Computed values

When an O atom (bonded to 1 In, 1 Ga and 1 Zn at 1.86 to 2.10 Å) in amorphous InGaZnO4 quenched at 3 K/ps (defect-free, quenched sample 5) is calculated with HSE06 on r2SCAN geometries (remark: such values missed their lab check; a learned potential made the glass), the ¹⁷O quadrupole coupling constant (C_Q) is 2.88 MHz.